First-principles data

diamond cubic elemental silicon [Fd-3m], Sn on a lattice site adjacent to C in an interstitial position, charge +1, spin 1/2, about Cs symmetry, nucleus: Sn with 4 Si at 2.55 to 2.70 Å, part of the defect, 3.88 Å from the atom with the most spin
functional: DD-PBE0 on HSE06 geometries
remark: sensitive to the k-mesh
site spin magnetisation (Voronoi-cell integration): 0.000 electrons

4H-SiC [P63mc], Ti on Si's site next to a vacancy of C, 4H polytype, charge +1, spin 1/2, on the hexagonal site of C and the quasi-cubic site of Si, about Cs symmetry, nucleus: Si with 3 C at 1.85 to 1.88 Å, 3.0 Å from the atom with the most spin, mean of 2 alike
functional: HSE06
site spin magnetisation (Voronoi-cell integration): 0.060 electrons
net s-electron spin within the atom's projector augmented-wave sphere: 0.003 electrons
p-projected spin magnetization within the atom's PAW sphere: 0.016 electrons
integrated d spin density inside the atomic PAW sphere: 0.003 electrons